Calculated properties

B4AsP3 [P-43m]
functional: GFN1-xTB (tight binding)
bulk modulus B: 159 GPa